{"formula": "In2PdZr", "sg": "P4/mmm, tetragonal", "case": "Ga(In) center, 1 in every 16 substituted", "xc": "r2SCAN", "lattice parameter along the a axis [Å]": 3.218, "c-axis lattice parameter [Å]": 7.518, "mean distance between the dopant and its 13 nearest neighbours [Å]": 3.021, "ΔV_atom/V_atom [%]": -0.929}
{"formula": "ilmenite-type zinc metagermanate", "sg": "R-3, rhombohedral", "case": "Fe(Ge) center, 1 in every 8 substituted", "xc": "r2SCAN", "lattice parameter along the a axis [Å]": 4.972, "c-axis lattice parameter [Å]": 13.83, "mean distance between the dopant and its 6 nearest neighbours [Å]": 1.940, "ΔV_atom/V_atom [%]": 0.094}
{"formula": "SnInSb", "sg": "P3m1, trigonal", "case": "Mg(In) center, 1 in every 9 substituted", "xc": "r2SCAN", "lattice parameter along the a axis [Å]": 4.316, "c-axis lattice parameter [Å]": 5.483, "mean distance between the dopant and its 6 nearest neighbours [Å]": 3.138, "ΔV_atom/V_atom [%]": -0.614}
{"formula": "InAu4Ca5", "sg": "P4/mmm, tetragonal", "case": "Zn(Au) center (site 2 of 2), 1 in every 16 substituted", "xc": "r2SCAN", "lattice parameter along the a axis [Å]": 3.617, "c-axis lattice parameter [Å]": 18.68, "mean distance between the dopant and its 8 nearest neighbours [Å]": 3.149, "ΔV_atom/V_atom [%]": 0.133}